Calculated properties

According to r2SCAN+rVV10, Cs2Sb2(O2)F10 [P2/m] has a volume of 17.9 Å³ per atom.